First-principles data

LiCaI3 (R3c) / r2SCAN+rVV10 / total magnetic moment per atom: 0.0 Bohr magnetons per atom
K2HfO3 (Cmcm) / r²SCAN / total magnetic moment per atom: 0.0 Bohr magnetons per atom
IrVO4 (Pc) / r²SCAN / total magnetic moment per atom: 0.0 Bohr magnetons per atom
Ti3CuP2 (Pmc21) / r²SCAN (remark: the magnetic order is undecided) / total magnetic moment per atom: 0.0 Bohr magnetons per atom
CuGeI3 (P3m1) / r2SCAN+D4 / total magnetic moment per atom: 0.0 Bohr magnetons per atom
cubic perovskite potassium manganese fluoride (Pm-3m) / r2SCAN+U / total magnetic moment per atom: 0.0 Bohr magnetons per atom
LiCa2Pt3 (R-3m) / rev-vdW-DF2 / total magnetic moment per atom: 0.0 Bohr magnetons per atom
YPdBC (P4/nmm) / r2SCAN+rVV10 / total magnetic moment per atom: 0.0 Bohr magnetons per atom
Na8Cd3S7 (Cm) / r²SCAN / total magnetic moment per atom: 0.0 Bohr magnetons per atom
Cs2Ag2ZrTe4 (C222) / r²SCAN / total magnetic moment per atom: 0.0 Bohr magnetons per atom
Rb3CuZrS4 (P21) / r²SCAN / total magnetic moment per atom: 0.0 Bohr magnetons per atom
Ni3Fe2SiO8 (R-3m) / r²SCAN / total magnetic moment per atom: 0.3 Bohr magnetons per atom